Relaxed structures from a DFT study of Zn on Ga's site at the Ga core of the Lomer edge dislocation in GaP (F-43m)

They can include metastable forms and reference structures, such as a clean host or a free molecule. Learned potentials proposed many of the starting structures, and made any amorphous part.

The defect in the dipole's cell (Ga279P280Zn, charge +1, net moment 2 μB), relaxed in r2SCAN:
560
Lattice="19.1433 -19.3605 -1.9294 19.1434 19.3605 1.9258 0 0 15.4207" pbc="T T T"
Ga 19.169 -17.301 -0.001
P 17.365 -15.867 -0.001
P 21.185 -15.921 -0.001
Ga 19.656 -11.771 -0.001
Ga 23.494 -11.806 -0.002
Ga 15.907 -11.667 0.001
Ga 12.146 -11.505 0
P 25.492 -10.458 -0.002
P 21.593 -10.389 -0.002
P 10.207 -10.251 0
P 14.074 -10.255 0.001
P 17.819 -10.335 -0.001
Ga 8.307 -6.412 -0.01
Ga 12.105 -6.41 -0.01
Ga 15.868 -6.307 0
Ga 19.59 -6.221 -0.001
Ga 23.449 -6.209 -0.001
Ga 27.378 -6.127 -0.002
Ga 31.323 -6.127 -0.002
P 10.205 -5.135 -0.017
P 6.468 -5.023 -0.002
P 13.945 -5.021 -0.003
P 17.652 -4.837 -0.002
P 21.465 -4.826 -0.001
P 25.353 -4.771 -0.002
P 33.348 -4.771 -0.002
P 29.351 -4.657 -0.002
Ga 9.001 -1.181 -0.023
Ga 11.41 -1.18 -0.022
Ga 5.329 -0.787 -0.004
Ga 15.084 -0.787 -0.006
Ga 1.47 -0.714 0
Ga 18.944 -0.714 -0.002
Ga 22.83 -0.671 -0.001
Ga 35.872 -0.67 -0.002
Ga 26.781 -0.576 -0.001
Ga 31.921 -0.576 -0.002
P 18.789 -18.648 1.926
Ga 21.397 -14.553 1.926
Ga 17.583 -14.507 1.926
P 23.407 -13.204 1.925
P 19.543 -13.139 1.926
P 15.835 -12.992 1.927
Ga 10.207 -8.961 1.927
Ga 14.063 -8.958 1.927
Ga 17.823 -8.996 1.926
Ga 21.598 -8.999 1.926
Ga 25.484 -9.025 1.926
P 8.281 -7.69 1.928
P 12.133 -7.689 1.927
P 15.944 -7.621 1.926
P 19.688 -7.59 1.926
P 23.529 -7.613 1.926
P 27.417 -7.564 1.926
Zn 10.21 -3.968 1.927
Ga 6.64 -3.73 1.928
Ga 13.773 -3.727 1.927
Ga 17.437 -3.486 1.926
Ga 21.273 -3.453 1.926
Ga 25.219 -3.374 1.926
Ga 33.483 -3.374 1.926
Ga 29.351 -3.226 1.926
P 8.494 -2.391 1.927
P 11.919 -2.389 1.928
P 4.968 -2.128 1.929
P 15.447 -2.127 1.926
P 19.261 -2.065 1.926
P 23.134 -2.034 1.926
P 35.567 -2.033 1.925
P 27.149 -1.929 1.926
P 31.553 -1.929 1.926
Ga 7.866 1.833 1.927
Ga 12.549 1.833 1.928
Ga 3.886 2.013 1.928
Ga 16.528 2.013 1.927
Ga 20.389 2.059 1.926
Ga 24.175 2.118 1.926
Ga 34.527 2.119 1.925
Ga 27.701 2.575 1.926
Ga 31.001 2.575 1.925
P 10.207 2.984 1.928
P 5.992 3.327 1.927
P 14.423 3.326 1.928
P 18.373 3.439 1.927
P 22.193 3.493 1.927
P 25.758 3.771 1.926
P 32.944 3.772 1.926
P 29.351 4.122 1.926
Ga 8.269 7.416 1.928
Ga 12.146 7.416 1.928
Ga 16.064 7.554 1.928
Ga 19.902 7.588 1.927
Ga 23.651 7.693 1.927
Ga 27.412 7.855 1.926
P 10.207 8.882 1.928
P 14.066 8.903 1.928
P 17.965 8.97 1.928
P 21.739 9.025 1.927
P 25.484 9.105 1.928
Ga 19.966 13.139 1.928
Ga 23.689 13.053 1.928
Ga 16.11 13.151 1.928
P 18.093 14.534 1.927
P 21.905 14.522 1.927
Ga 19.169 -17.302 3.854
P 17.365 -15.868 3.853
P 21.185 -15.922 3.852
Ga 19.656 -11.772 3.853
Ga 23.494 -11.806 3.853
Ga 15.907 -11.667 3.853
Ga 12.146 -11.505 3.855
P 25.492 -10.458 3.853
P 21.593 -10.389 3.853
P 10.207 -10.251 3.855
P 14.074 -10.255 3.853
P 17.819 -10.335 3.854
Ga 8.308 -6.411 3.865
Ga 12.106 -6.41 3.865
Ga 15.868 -6.307 3.853
Ga 19.591 -6.221 3.853
Ga 23.449 -6.209 3.853
Ga 27.378 -6.127 3.853
Ga 31.324 -6.127 3.853
P 10.207 -5.135 3.872
P 6.468 -5.023 3.859
P 13.945 -5.021 3.856
P 17.652 -4.837 3.853
P 21.465 -4.827 3.853
P 25.353 -4.771 3.853
P 33.349 -4.771 3.853
P 29.351 -4.657 3.854
Ga 9.002 -1.182 3.877
Ga 11.412 -1.179 3.878
Ga 5.33 -0.787 3.861
Ga 15.085 -0.786 3.859
Ga 1.47 -0.715 3.857
Ga 18.945 -0.714 3.855
Ga 22.83 -0.67 3.854
Ga 35.872 -0.67 3.853
Ga 26.781 -0.576 3.853
Ga 31.921 -0.576 3.853
P 7.421 0.518 3.857
P 12.994 0.519 3.858
P 3.52 0.663 3.854
P 16.894 0.664 3.853
P 20.769 0.712 3.853
P 24.656 0.785 3.853
P 34.046 0.785 3.852
P 28.231 1.294 3.853
P 30.471 1.294 3.853
Ga 10.207 4.454 3.856
Ga 6.154 4.714 3.855
Ga 14.261 4.713 3.855
Ga 18.161 4.807 3.855
Ga 21.975 4.853 3.854
Ga 25.66 5.093 3.853
Ga 33.042 5.093 3.853
Ga 29.351 5.368 3.853
P 8.248 5.969 3.855
P 12.166 5.969 3.855
P 16.151 6.156 3.855
P 20.016 6.22 3.854
P 23.723 6.367 3.854
P 27.418 6.573 3.853
P 31.283 6.574 3.853
Ga 10.207 10.327 3.855
Ga 14.074 10.335 3.855
Ga 17.96 10.361 3.855
Ga 21.735 10.364 3.854
Ga 25.494 10.401 3.854
P 16.029 11.747 3.855
P 23.613 11.738 3.854
P 12.141 11.796 3.855
P 19.869 11.77 3.855
Ga 18.285 15.907 3.855
Ga 22.121 15.874 3.855
P 20.297 17.295 3.855
P 18.786 -18.646 5.782
Ga 21.397 -14.554 5.781
Ga 17.583 -14.507 5.781
P 23.407 -13.204 5.78
P 19.543 -13.14 5.78
P 15.835 -12.992 5.781
Ga 10.207 -8.966 5.785
Ga 14.071 -8.967 5.783
Ga 17.824 -8.995 5.781
Ga 21.599 -8.999 5.78
Ga 25.485 -9.025 5.781
P 8.274 -7.706 5.788
P 12.141 -7.706 5.788
P 15.946 -7.621 5.781
P 19.69 -7.59 5.781
P 23.53 -7.613 5.781
P 27.417 -7.564 5.781
Ga 10.206 -3.889 5.8
Ga 6.574 -3.713 5.786
Ga 13.84 -3.711 5.784
Ga 17.467 -3.482 5.782
Ga 21.287 -3.453 5.781
Ga 25.224 -3.373 5.781
Ga 33.479 -3.373 5.781
Ga 29.351 -3.225 5.781
P 8.45 -2.43 5.79
P 11.962 -2.429 5.79
P 4.916 -2.126 5.785
P 15.498 -2.125 5.783
P 19.285 -2.064 5.782
P 23.144 -2.033 5.781
P 35.557 -2.033 5.78
P 27.152 -1.928 5.781
P 31.55 -1.928 5.781
Ga 7.866 1.835 5.789
Ga 12.549 1.835 5.788
Ga 3.887 2.011 5.784
Ga 16.528 2.012 5.782
Ga 20.389 2.058 5.781
Ga 24.175 2.118 5.781
Ga 34.527 2.119 5.78
Ga 27.701 2.575 5.781
Ga 31.001 2.575 5.78
P 10.207 2.986 5.784
P 5.991 3.327 5.782
P 14.424 3.328 5.783
P 18.373 3.439 5.781
P 22.193 3.492 5.781
P 25.758 3.771 5.781
P 32.944 3.772 5.78
P 29.351 4.122 5.781
Ga 8.269 7.417 5.783
Ga 12.146 7.416 5.783
Ga 16.064 7.554 5.782
Ga 19.902 7.588 5.782
Ga 23.651 7.693 5.78
Ga 27.413 7.855 5.781
P 10.207 8.882 5.783
P 14.066 8.903 5.782
P 17.965 8.97 5.783
P 21.739 9.025 5.782
P 25.484 9.105 5.78
Ga 19.967 13.139 5.782
Ga 23.689 13.052 5.781
Ga 16.11 13.151 5.782
P 18.093 14.534 5.782
P 21.906 14.522 5.782
Ga 19.168 -17.3 7.709
P 17.364 -15.866 7.709
P 21.183 -15.919 7.709
Ga 19.657 -11.772 7.708
Ga 23.494 -11.806 7.708
Ga 15.91 -11.67 7.71
Ga 12.147 -11.507 7.711
P 25.492 -10.458 7.708
P 21.594 -10.39 7.708
P 10.207 -10.255 7.712
P 14.078 -10.26 7.71
P 17.821 -10.335 7.708
Ga 8.291 -6.413 7.712
Ga 12.122 -6.413 7.712
Ga 15.875 -6.307 7.71
Ga 19.596 -6.222 7.709
Ga 23.452 -6.209 7.708
Ga 27.379 -6.127 7.708
Ga 31.323 -6.127 7.708
P 10.207 -5.162 7.723
P 6.457 -5.022 7.712
P 13.956 -5.021 7.71
P 17.66 -4.839 7.709
P 21.47 -4.827 7.709
P 25.355 -4.771 7.708
P 33.346 -4.771 7.708
P 29.351 -4.657 7.708
Ga 8.995 -1.186 7.715
Ga 11.417 -1.185 7.715
Ga 5.32 -0.789 7.713
Ga 15.094 -0.788 7.711
Ga 1.465 -0.714 7.712
Ga 18.949 -0.714 7.709
Ga 22.832 -0.67 7.709
Ga 35.869 -0.67 7.708
Ga 26.782 -0.576 7.709
Ga 31.92 -0.576 7.708
P 7.423 0.515 7.711
P 12.991 0.515 7.712
P 3.516 0.667 7.712
P 16.898 0.667 7.71
P 20.772 0.714 7.709
P 24.657 0.785 7.709
P 34.045 0.786 7.708
P 28.231 1.294 7.708
P 30.471 1.295 7.708
Ga 10.207 4.455 7.712
Ga 6.153 4.714 7.711
Ga 14.261 4.714 7.711
Ga 18.161 4.807 7.709
Ga 21.976 4.853 7.708
Ga 25.659 5.093 7.708
Ga 33.043 5.093 7.708
Ga 29.351 5.367 7.708
P 8.248 5.97 7.71
P 12.167 5.97 7.71
P 16.151 6.156 7.71
P 20.015 6.22 7.709
P 23.723 6.368 7.708
P 27.418 6.573 7.708
P 31.284 6.574 7.708
Ga 10.208 10.327 7.71
Ga 14.074 10.335 7.71
Ga 17.959 10.361 7.71
Ga 21.733 10.365 7.709
Ga 25.486 10.393 7.71
P 16.028 11.747 7.71
P 23.612 11.738 7.709
P 12.141 11.796 7.71
P 19.868 11.77 7.709
Ga 18.271 15.908 7.71
Ga 22.09 15.878 7.711
P 20.272 17.297 7.71
P 18.786 -18.646 9.637
Ga 21.397 -14.553 9.637
Ga 17.584 -14.508 9.637
P 23.407 -13.204 9.636
P 19.543 -13.139 9.637
P 15.836 -12.994 9.638
Ga 10.207 -8.963 9.638
Ga 14.072 -8.967 9.637
Ga 17.826 -8.996 9.637
Ga 21.6 -8.999 9.636
Ga 25.485 -9.025 9.636
P 8.271 -7.705 9.638
P 12.143 -7.704 9.637
P 15.949 -7.623 9.637
P 19.691 -7.591 9.636
P 23.531 -7.613 9.636
P 27.418 -7.564 9.636
Ga 10.206 -3.878 9.638
Ga 6.571 -3.712 9.639
Ga 13.841 -3.711 9.637
Ga 17.47 -3.482 9.636
Ga 21.288 -3.453 9.636
Ga 25.225 -3.373 9.636
Ga 33.478 -3.373 9.636
Ga 29.351 -3.225 9.636
P 8.449 -2.428 9.638
P 11.963 -2.427 9.638
P 4.914 -2.127 9.639
P 15.5 -2.126 9.637
P 19.287 -2.064 9.637
P 23.145 -2.032 9.636
P 35.556 -2.032 9.636
P 27.152 -1.928 9.636
P 31.549 -1.928 9.636
Ga 7.862 1.835 9.638
Ga 12.552 1.834 9.638
Ga 3.885 2.014 9.639
Ga 16.529 2.014 9.637
Ga 20.39 2.06 9.636
Ga 24.175 2.118 9.636
Ga 34.527 2.119 9.635
Ga 27.701 2.575 9.636
Ga 31.001 2.575 9.636
P 10.207 2.985 9.638
P 5.99 3.329 9.638
P 14.424 3.328 9.638
P 18.375 3.441 9.638
P 22.194 3.493 9.637
P 25.758 3.771 9.636
P 32.944 3.772 9.635
P 29.351 4.122 9.636
Ga 8.269 7.417 9.638
Ga 12.146 7.417 9.638
Ga 16.064 7.554 9.638
Ga 19.901 7.587 9.637
Ga 23.648 7.69 9.636
Ga 27.411 7.853 9.636
P 10.207 8.882 9.638
P 14.066 8.903 9.638
P 17.964 8.97 9.638
P 21.738 9.025 9.637
P 25.481 9.1 9.637
Ga 19.962 13.138 9.638
Ga 23.682 13.052 9.638
Ga 16.107 13.151 9.638
P 18.088 14.533 9.638
P 21.897 14.521 9.638
Ga 19.169 -17.302 11.565
P 17.365 -15.867 11.566
P 21.185 -15.921 11.565
Ga 19.657 -11.771 11.565
Ga 23.494 -11.806 11.564
Ga 15.91 -11.67 11.565
Ga 12.147 -11.507 11.565
P 25.492 -10.458 11.564
P 21.593 -10.389 11.564
P 10.207 -10.255 11.563
P 14.077 -10.259 11.565
P 17.82 -10.335 11.565
Ga 8.291 -6.413 11.564
Ga 12.122 -6.413 11.563
Ga 15.875 -6.307 11.564
Ga 19.595 -6.222 11.564
Ga 23.451 -6.209 11.564
Ga 27.379 -6.127 11.564
Ga 31.322 -6.127 11.564
P 10.207 -5.162 11.553
P 6.457 -5.022 11.566
P 13.956 -5.021 11.564
P 17.66 -4.839 11.564
P 21.47 -4.827 11.564
P 25.355 -4.771 11.564
P 33.346 -4.771 11.564
P 29.351 -4.657 11.564
Ga 8.995 -1.186 11.561
Ga 11.416 -1.185 11.562
Ga 5.32 -0.788 11.565
Ga 15.093 -0.788 11.563
Ga 1.465 -0.713 11.566
Ga 18.949 -0.714 11.564
Ga 22.832 -0.67 11.564
Ga 35.869 -0.67 11.563
Ga 26.782 -0.576 11.564
Ga 31.92 -0.575 11.564
P 7.422 0.515 11.564
P 12.991 0.514 11.565
P 3.516 0.667 11.566
P 16.898 0.667 11.564
P 20.772 0.714 11.564
P 24.657 0.786 11.564
P 34.045 0.787 11.563
P 28.231 1.295 11.564
P 30.471 1.295 11.564
Ga 10.207 4.455 11.564
Ga 6.153 4.715 11.565
Ga 14.261 4.714 11.565
Ga 18.161 4.807 11.566
Ga 21.974 4.852 11.565
Ga 25.659 5.092 11.564
Ga 33.043 5.092 11.564
Ga 29.351 5.367 11.564
P 8.248 5.97 11.566
P 12.167 5.97 11.565
P 16.151 6.156 11.566
P 20.015 6.22 11.566
P 23.722 6.366 11.564
P 27.417 6.572 11.564
P 31.284 6.572 11.564
Ga 10.208 10.327 11.565
Ga 14.073 10.335 11.566
Ga 17.958 10.36 11.566
Ga 21.731 10.364 11.565
Ga 25.486 10.393 11.564
P 16.027 11.747 11.566
P 23.609 11.737 11.565
P 12.141 11.796 11.565
P 19.866 11.769 11.565
Ga 18.27 15.908 11.565
Ga 22.087 15.878 11.565
P 20.27 17.297 11.565
P 18.789 -18.648 13.493
Ga 21.397 -14.553 13.492
Ga 17.583 -14.506 13.493
P 23.407 -13.204 13.492
P 19.543 -13.139 13.492
P 15.835 -12.992 13.494
Ga 10.207 -8.966 13.491
Ga 14.071 -8.967 13.492
Ga 17.824 -8.995 13.493
Ga 21.599 -8.998 13.492
Ga 25.485 -9.025 13.492
Ga 29.351 -9.033 13.492
P 8.273 -7.706 13.488
P 12.14 -7.705 13.487
P 15.945 -7.621 13.493
P 19.689 -7.589 13.492
P 23.53 -7.613 13.492
P 27.417 -7.564 13.491
Ga 10.206 -3.889 13.476
Ga 6.573 -3.713 13.491
Ga 13.839 -3.712 13.49
Ga 17.467 -3.482 13.491
Ga 21.287 -3.453 13.491
Ga 25.224 -3.373 13.491
Ga 33.478 -3.373 13.491
Ga 29.351 -3.225 13.491
P 8.45 -2.43 13.485
P 11.961 -2.429 13.486
P 4.915 -2.126 13.493
P 15.498 -2.125 13.491
P 19.285 -2.063 13.491
P 23.144 -2.033 13.492
P 35.557 -2.032 13.491
P 27.152 -1.928 13.491
P 31.55 -1.928 13.491
Ga 7.865 1.836 13.487
Ga 12.549 1.835 13.487
Ga 3.886 2.012 13.494
Ga 16.528 2.011 13.492
Ga 20.389 2.058 13.492
Ga 24.175 2.118 13.492
Ga 34.527 2.119 13.491
Ga 27.701 2.575 13.492
Ga 31.001 2.575 13.491
P 10.207 2.986 13.492
P 5.991 3.328 13.493
P 14.424 3.327 13.494
P 18.373 3.439 13.494
P 22.193 3.493 13.493
P 25.758 3.771 13.492
P 32.944 3.772 13.492
P 29.351 4.122 13.492
Ga 8.269 7.417 13.493
Ga 12.146 7.417 13.493
Ga 16.063 7.554 13.494
Ga 19.901 7.588 13.493
Ga 23.648 7.69 13.492
Ga 27.411 7.853 13.491
P 10.207 8.882 13.493
P 14.066 8.903 13.493
P 17.964 8.97 13.494
P 21.738 9.025 13.493
P 25.48 9.1 13.491
Ga 19.962 13.138 13.493
Ga 23.682 13.052 13.492
Ga 16.107 13.151 13.493
P 18.088 14.533 13.493
P 21.897 14.521 13.493
P 7.421 0.518 15.418
P 12.993 0.518 15.418
P 3.52 0.664 15.423
P 16.894 0.664 15.421
P 20.769 0.712 15.42
P 24.656 0.785 15.42
P 34.047 0.786 15.419
P 28.231 1.294 15.419
P 30.471 1.294 15.419
Ga 10.207 4.454 15.42
Ga 6.154 4.714 15.42
Ga 14.261 4.713 15.421
Ga 18.161 4.807 15.421
Ga 21.975 4.853 15.421
Ga 25.659 5.093 15.419
Ga 33.042 5.093 15.419
Ga 29.351 5.368 15.419
P 8.248 5.969 15.421
P 12.166 5.969 15.421
P 16.151 6.156 15.421
P 20.015 6.22 15.421
P 23.723 6.368 15.421
P 27.418 6.573 15.419
P 31.284 6.574 15.419
Ga 14.073 10.335 15.421
Ga 17.959 10.361 15.421
Ga 21.733 10.365 15.42
Ga 25.486 10.393 15.418
P 16.028 11.747 15.421
P 23.612 11.739 15.42
P 12.141 11.796 15.421
P 19.868 11.77 15.421
Ga 18.271 15.908 15.42
Ga 22.09 15.878 15.419
P 20.272 17.297 15.42
